Q: What does rev-vdW-DF2 give for the band of the O-H stretch of OH bonded to La (2 modes per cell) at the reacting site before the step La-O-H* + Hf(NMe2)4 → La-O-Hf(NMe2)3* + HNMe2 (earlier: LaCp3 binds at O-H and loses Cp as CpH, then H2O replaces the grafted group's Cp with OH, releasing CpH (twice)) on α-cristobalite SiO2(101) with 4.9 single silanols per nm² (1.6 nm² cell) (remark: such values missed their lab check in r2SCAN+rVV10; other bonds also changed, which the equation doesn't show)?
A: The harmonic wavenumber (intensity-weighted mean) is 3739 cm-1.